Simulation summary

With DFT (LDA), we obtain for SZn [P63mc] (P63mc symmetry prior to optimization) (remark: doubtful: it includes the strain energy of another functional's geometry) a ΔEf of -0.91 eV/atom. In experiments on SZn (phase not stated), the formation enthalpy is -205.98 kJ/mol (298.15 K).
Calculations on C4Hf3W3Zr2 [P3m1] with BLYP (remark: doubtful: it includes the strain energy of another functional's geometry) yield a ΔEf of -0.21 eV/atom.